amorphous Ga2O3, Ga atom (bonded to 5 O; 2.41 Å from the defect) at interstitial H (charge -1; as a hydroxyl; nearest metals Ga at 2.4 Å, Ga at 2.4 Å, Ga at 2.8 Å, Ga at 3.0 Å and Ga at 3.3 Å)
functional: HSE06 on r2SCAN geometries
remark: such values missed their lab check; a learned potential made the glass; metals trap two of the electrons, and in HSE06 such forms are almost never as stable as charge +1; includes a lasting rearrangement of the glass
quadrupole interaction constant C_Q of the ⁷¹Ga nucleus: 20.6 MHz

otherwise H-covered Si(110), band of the twist of SiH2 bonded to Cl and Ge (one mode per cell) at the reacting site before the step SiH2Cl* → SiH* + HCl(g) (at two bonded surface atoms (Ge-SiH2Cl and Ge-H)), 1.3 nm² cell
functional: DFT (PBEsol)
harmonic frequency: 652 1/cm

bare W(110) surface, TaCl5 adsorbed, surface cell area 1.13 nm²
functional: r2SCAN+rVV10
shortest distance from the molecule's Ta to the surface's W: 2.77 Å
shortest distance from the molecule's Cl to the surface's W: 2.46 Å
Δd_max(Ta–Cl)/d_0 upon adsorption: 11 %
sum of the Bader net atomic charges over the adsorbed molecule: -1.32 e

B2 IrAl (space group Pm-3m)
functional: RPBE
remark: not checked against measurements
λ_e-ph: 0.104
transport electron-phonon coupling constant λ_tr: 0.0714
logarithmic mean phonon energy, ω_log: 14.7 meV

Ru placed in a single Ti vacancy 1.3 Å below the γ-TiAl(110) surface with Al termination, hkl relative to the axes of the 4-atom unit cell
functional: RPBE on rescaled rev-vdW-DF2 geometries
remark: the same calculation in rev-vdW-DF2 missed its lab check on pure metals
substitution energy of Ru for Ti relative to bulk Ru and bulk Ti: -0.47 eV
E_seg (vs. equivalent site 4.2 Å deep, negative when this site is preferred): -0.45 eV

dissociative electron attachment to gas-phase TaCl4I yielding TaCl4⁻ + I
functional: ωB97M-V//ωB97X-D3(BJ)
remark: not checked against measurements; includes a large, rough spin-orbit shift; a ground state's spin is unsure
minimum energy thermochemically required for the reaction at 0 K: 0.00 eV

scandium-doped wurtzite AlN (33.3% of cation sites), (0001) film, +1% biaxial strain, Al32Sc16N48 SQS cell, homogeneous polarization switching via the h-BN-like structure
functional: r2SCAN meta-GGA
remark: the same calculation in r2SCAN+rVV10 missed its lab check; real films switch at far lower fields
ideal coercive field from the steepest point of the switching energy profile, forward: 18.9 MV/cm
intrinsic E_c from the steepest slope of the path (backward): 18.8 MV/cm

sinoite (Si2N2O), Vac_N center, total magnetization (μB): 0 for q = -1, 1 for q = -2
functional: HSE06 hybrid DFT
remark: such values missed their lab check
emission bandwidth at 0 K for hole capture by a center of charge -2: 0.62 eV

gas-phase reaction GaCl2(OiPr) → GaCl2 + OiPr
functional: ωB97M-V//PBE0-D3(BJ)
remark: not checked against measurements
BDE_298: 359.9 kJ mol⁻¹
reaction Gibbs energy, Δ_rG, at T = 298 K and p = 1 bar: 307 kJ mol⁻¹
reaction Gibbs energy, Δ_rG, at T = 500 K and p = 1 bar: 268 kJ mol⁻¹
reaction Gibbs energy, Δ_rG, at T = 700 K and p = 1 bar: 230 kJ mol⁻¹

amorphous Al2O3 with an amorphous ZrO2 overlayer, Zr atom (bonded to 6 O at 1.99 to 2.61 Å; 2.2 Å from the defect's centre; 0.6 Å into the amorphous ZrO2 from the interface) at an O vacancy (charge +2; 0.3 Å into the amorphous Al2O3 from the interface) in a stack
functional: r2SCAN ΔSCF on HSE06 geometries
remark: atoms' shifts narrowly missed their lab check; one small model of the interface; includes a wider rearrangement of the stack; atoms move off their sites; the defect has rebonded away from its first site; not converged with the cell's size
Zr 3d core-electron binding energy shift (ΔCEBE), zeroed at the interior average of the amorphous ZrO2 film without the defect: 0.55 eV

aqueous [VOCl2(H2O)3]⁺, distorted octahedral, singlet
functional: B3LYP-D4/C-PCM with no outer waters
bond length d(V-Cl): 2.209 Å
vanadium–oxo bond distance: 1.554 Å
shortest V–O(water) distance: 2.076 Å
max. vanadium–water bond length r(V–O_w): 2.266 Å

hydroxyl-terminated MgO(111) with 13.1 bridging OH groups per square nanometer, Cl atom (no bond to the surface; accepting 3 H bonds from O) of reacted HCl (split into Cl (with no bond to the surface) and H (on O)), surface coverage 1.09 nm⁻²
functional: PBEsol ΔSCF on r2SCAN+rVV10 geometries
remark: its lab check passed, but had no case like this; other products may be lower
Cl 2p3/2 BE (vs. E_vac of the adsorbate-free surface, one-point calibration to experiment): 200.57 eV